Calculated properties

- La2CoNi2 in Immm, No. 71: r²SCAN elastic constant (C11) 137 GPa, elastic constant (C12) 60.2 GPa, elastic constant (C13) 67.3 GPa, elastic constant (C22) 84.6 GPa, elastic constant (C23) 51.2 GPa, elastic constant (C33) 84.0 GPa
- LaFeN3 in P-1: r²SCAN elastic constant (C24) -10.3 GPa, elastic constant (C25) 6.9 GPa, elastic constant (C26) -32.1 GPa, elastic constant (C34) -5.0 GPa, elastic constant (C35) -16.8 GPa, elastic constant (C36) -5.3 GPa
- HfNi5Ge in P4/mmm, No. 123: r²SCAN elastic constant (C11) 253 GPa, elastic constant (C12) 152 GPa, elastic constant (C13) 144 GPa, elastic constant (C33) 253 GPa, elastic constant (C44) 82.5 GPa, elastic constant (C66) 85.5 GPa
- BaGdFe2O5 in Pmma, No. 51: r2SCAN+U elastic constant (C11) 234 GPa, elastic constant (C12) 158 GPa, elastic constant (C13) 69.0 GPa, elastic constant (C22) 256 GPa, elastic constant (C23) 71.6 GPa, elastic constant (C33) 198 GPa
- C14H24F4N4Ti in P-1, No. 2: r2SCAN+rVV10 elastic constant (C44) 4.7 GPa, elastic constant (C55) 4.4 GPa, elastic constant (C66) 14.0 GPa, elastic constant (C14) -0.6 GPa, elastic constant (C15) 1.2 GPa, elastic constant (C16) -0.8 GPa
- Ba6RhO2 in C2/m, No. 12: r2SCAN+rVV10 elastic constant (C11) 18.6 GPa, elastic constant (C12) 3.9 GPa, elastic constant (C13) 8.2 GPa, elastic constant (C22) 29.5 GPa, elastic constant (C23) 7.1 GPa, elastic constant (C33) 25.9 GPa
- CsCl-type MnHg: r²SCAN elastic constant (C11) 79.6 GPa, elastic constant (C12) 79.6 GPa, elastic constant (C44) 51.4 GPa
- CuCr2O6 in P-1, No. 2: r2SCAN+U elastic constant (C24) 22.9 GPa, elastic constant (C25) 4.4 GPa, elastic constant (C26) 10.9 GPa, elastic constant (C34) 18.2 GPa, elastic constant (C35) -17.3 GPa, elastic constant (C36) -7.4 GPa
- GdRe4Si2 in Pnnm, No. 58: r²SCAN elastic constant (C11) 331 GPa, elastic constant (C12) 211 GPa, elastic constant (C13) 215 GPa, elastic constant (C22) 365 GPa, elastic constant (C23) 158 GPa, elastic constant (C33) 397 GPa
- Ti2FeGa in P4/mmm: r²SCAN elastic constant (C11) 205 GPa, elastic constant (C12) 89.6 GPa, elastic constant (C13) 101 GPa, elastic constant (C33) 186 GPa, elastic constant (C44) 83.2 GPa, elastic constant (C66) 75.2 GPa
- MnSiB in P2_1/m, No. 11: r²SCAN elastic constant (C11) 503 GPa, elastic constant (C12) 111 GPa, elastic constant (C13) 74.2 GPa, elastic constant (C22) 323 GPa, elastic constant (C23) 164 GPa, elastic constant (C33) 381 GPa
- La6Ir3O in Cmc21: r²SCAN elastic constant (C11) 98.9 GPa, elastic constant (C12) 38.2 GPa, elastic constant (C13) 47.5 GPa, elastic constant (C22) 101 GPa, elastic constant (C23) 44.8 GPa, elastic constant (C33) 120 GPa